Crystal	Case	Method	Remark	Axial ⁹¹Zr hyperfine coupling b (A∥ = a + 2b) [MHz]
baddeleyite (zirconia)	oxygen divacancy (VO–VO), charge +1, spin 1/2, on the O site with 4 Zr at a mean 2.21 Å and the O site with 3 Zr at a mean 2.09 Å, about C1 symmetry, nucleus: Zr with 5 O at 2.03 to 2.23 Å, 3.47 Å from the atom with the most spin	r2SCAN on HSE06 geometries	hardly checked against measurements for such a metal; the orbital term is left out, and may be large; the isotropic part lacks core polarization; in a test radical the isotropic part was over 25% off the all-electron value	-10.4